Task: estimate the r²SCAN result for the 14 non-hydroxyl O atoms (those within 4 Å of the defect) at interstitial H (charge -1; as a hydroxyl; nearest metals Ga at 2.3 Å, Zn at 2.6 Å, In at 2.7 Å, Ga at 2.7 Å and Ga at 3.0 Å) in amorphous mixed oxide of indium, gallium and zinc in the atomic proportions 3:2:1 (remark: not checked against measurements; a learned potential made the glass; it may ionize in a larger cell; metals trap two of the electrons, and in HSE06 such forms are almost never as stable as charge +1; without the cell's charged background, about 0.2 eV higher per unit of positive charge).
Answer: mean O 1s ΔBE (initial state, same atoms, defective minus defect-free) 0.00 eV

Q: What does r²SCAN give for the 14 O atoms (those within 4 Å of the defect) at an O vacancy holding one H (charge +1; as H on metal; the missing O was bonded to 3 Ga; nearest metals Ga at 1.9 Å, Ga at 2.2 Å, Ga at 2.5 Å, Ga at 3.4 Å and Ga at 3.4 Å) in amorphous In-Ga oxide (In:Ga = 1:5) (remark: not checked against measurements; a learned potential made the glass; includes a lasting rearrangement of the glass; without the cell's charged background, about 0.2 eV higher per unit of positive charge)?
A: The mean O 1s ΔBE (initial state, same atoms, defective minus defect-free) is 0.28 eV.

Q: What does r²SCAN give for the 12 O atoms (those within 4 Å of the defect) at an O vacancy holding one H (charge +1; as H on metal; the missing O was bonded to 2 In and 2 Zn; nearest metals Zn at 2.0 Å, In at 2.3 Å, In at 2.3 Å, Zn at 3.0 Å and Zn at 3.1 Å) in amorphous mixed oxide of indium, gallium and zinc in the atomic proportions 2:1:3 (remark: not checked against measurements; a learned potential made the glass; without the cell's charged background, about 0.2 eV higher per unit of positive charge)?
A: The mean O 1s ΔBE (initial state, same atoms, defective minus defect-free) is 0.15 eV.

Task: estimate the r²SCAN result for the 17 O atoms (those within 4 Å of the defect) at an O vacancy holding two H (charge 0; as two H on metals; the missing O was bonded to 2 Ga and 2 Zn; nearest metals Zn at 1.7 Å, Ga at 2.0 Å, Ga at 2.2 Å, Zn at 2.4 Å and Zn at 3.5 Å) in amorphous GaZnO_x (Ga/Zn = 2/1) (remark: not checked against measurements; a learned potential made the glass).
Answer: mean O 1s ΔBE (initial state, same atoms, defective minus defect-free) 0.05 eV